Simulation summary

formula  symmetry  system  theory  result
orthorhombic HfSiO4  No. 65  +2.4% biaxial strain in the (010) plane  r2SCAN  mean electron mass 0.50 m_e
BaCaSnBiO6  F-43m  -  LDA  density of states within about 0.2 eV of the Fermi level 0.103 states/eV per atom
LiLa2O3H  Immm  +4.5% shear strain between [100] and [010]  HSE06  mean electron mass 0.58 m_e
ZrTiN2H2  P4mm  -  MACE-MPA-0 (machine-learned potential)  elastic constant C11 165.7 GPa; elastic constant C12 188.4 GPa; elastic constant C13 29.76 GPa; elastic constant C33 210.8 GPa; elastic constant C44 -23.06 GPa